Simulation summary

compound, functional, E_seg per defect [eV], GB energy [J/m²], excess volume [angstrom]
Σ3(111) twin boundary in molybdenum with carbon atoms occupying interstitial positions 1 and 3, PET-MAD (a learned potential), -1.01, -0.0813, 0.744